First-principles data

## RuPd4Al5 (P4/mmm)
DFT-r2SCAN results
bulk elastic modulus: 180 GPa